We ran r²SCAN on BaPdRhGe$_2$ [I-4m2] and found that its intrinsic resistivity at 300 K is 50 μΩ-cm.
We ran GGA-PBEsol on CsSrH$_2$F [P4/mmm] ((001) in-plane biaxial strain of +1%) and found that its calculated energy gap is 2.5 eV.
When Mo2Si3C5 [R3m] (+2% biaxial strain in the (0001) plane, other dimensions held) is calculated with r²SCAN, the mean NN distance is 1.948 Å, the distance from carbon to the closest atom in its first coordination shell is 1.912 Å and the maximum distance from C to its first-shell neighbors is 2.133 Å.
When Zr2TaN3 [Immm] is calculated with GGA-PBEsol, the formation energy from the elements is -1.6 eV/atom.
We ran GGA-PBEsol on Mg2Pb2SnS5 [R3m] (+2.4% uniaxial strain along [0001]) (remark: doubtful: the gap is so narrow that the bands may be crossed or inverted) and found that its calculated energy gap is 0.1 eV.
We ran HSE06 on Ba2CaSe3 [P-3m1] and found that its calculated energy gap is 2.8 eV.
When KTl$_2$Br$_3$ [Immm] is calculated with r²SCAN, the a-axis length is 4.699 Å, the unit cell dimension b is 6.653 Å, the unit-cell edge length c is 14.18 Å, the ρ$_{calc}$ is 5.153 g cm⁻³, the mean NN distance is 3.309 Å and the average distance d$_{avg}$ from Tl to the 6 nearest atoms is 3.344 Å.
We ran HSE06 on SiGe [Pmma] ((010) in-plane biaxial strain of +4.5%) and found that its calculated energy gap is 0.3 eV. As measured, Si0.5Ge0.5 (alloy, amorphous) has an optical gap of 1.45 eV (film, hydrogenated a-Si,Ge:H, about 50 at.% Ge, glow discharge, Tauc plot).